| crystal | space group | system | functional | remark | result |
|---|---|---|---|---|---|
| OH-terminated a-SiO2, 4.1 OH/nm² | - | etch step (*O)SiF3 + HCl(g) → *OH + SiClF3(g) (HCl breaking the last Si-O back bond; once the site has reacted with 2 HF), bonded neighbors of one Si in the initial state: F (1.57 Å), F (1.57 Å), F (1.57 Å), O (1.59 Å), lateral cell area 1.45 nm² | ωB97M-V//r2SCAN+rVV10 with a CCSD(T) cluster correction | not checked against measurements; a better way to the gas may need less; one patch of a glass that a learned potential made; one site of one small amorphous model; the surface is metastable, as it has a lower form | desorption energy of the product molecule 0.34 eV |
| anatase cell of 8 TiO2 units with 1 of its titanium atoms replaced by hafnium | - | P-4 film in (001) orientation, strained -2% along both in-plane directions | r2SCAN+rVV10 | not checked against measurements | mean bond distance around Ti 1.934 Å; shortest Ti bond length 1.878 Å; effective coordination number of Ti 5.8; maximum Ti displacement from the ideal position 0.07 Å; mean bond distance around Hf 2.036 Å; shortest Hf bond length 2.007 Å |
| InGaZnO4 in the amorphous phase | - | O atom (bonded to 3 In; 3.15 Å from the defect) at interstitial H (charge -1; as H on metal; nearest metals Zn at 1.7 Å, Zn at 1.7 Å, Ga at 2.2 Å, In at 2.8 Å and In at 3.0 Å) | HSE06 on r2SCAN geometries | such values missed their lab check; a learned potential made the glass; usually not the lowest form at this charge | C_Q (e²qQ/h) of ¹⁷O 3.05 MHz |
| gas-phase reaction AsHMe2 → AsMe2 + H | - | - | a collision-limit estimate on r2SCAN-D4//PBE0-D3(BJ) | not checked against measurements | log10 of an upper bound on the high-pressure rate constant in s⁻¹ at 200 °C -15.9; log10 of an upper bound on the high-pressure rate constant in s⁻¹ at 300 °C -10.2; log10 of an upper bound on the high-pressure rate constant in s⁻¹ at 400 °C -6.2 |
| HfSiO4 glass | - | one triplet O2 molecule | r2SCAN+rVV10 | not checked against measurements; a learned potential made the glass; the search can miss sites where the gas takes an electron or reacts | incorporation energy at the lowest-energy site (relative to the isolated gas species, negative if bound, median of 5 supercells) -0.35 eV; zero-point-corrected solution energy at the lowest-energy site (gas-phase reference, negative when bound, median over 5 cells) -0.33 eV |
| 4H-silicon carbide | - | C-site Mn, Wyckoff 2a site, 4-fold coordinated by Si, mean neighbour distance 1.89 Å | G₀W₀@r2SCAN + r2SCAN relaxation energies | less sure for a partly filled d or f shell; the host's gap may be too narrow; not converged with the cell's size; not checked against measurements | (0/-1) acceptor level above the valence band 2.71 eV |
| GaAs | F-43m | ordered alloy with Zn on 1 of 8 Ga sites, neutral Ga7ZnAs8 cell of symmetry F-43m, in tension along [111], other stresses relaxed | HSE06 on r2SCAN geometries | on a coarse k-mesh that may miss the band edges | HOMO–LUMO gap at the maximum r2SCAN stress (zero if the dopant introduces carriers) 0.00 eV |
| gas-phase ion-pair formation e⁻ + AlH(NMe2)2 → AlH(NMe2)⁺ + NMe2⁻ + e⁻ | - | - | PBE0-D3(BJ)//ωB97X-D3(BJ) | not checked against measurements | thermodynamic threshold (T = 0 K) 10.05 eV |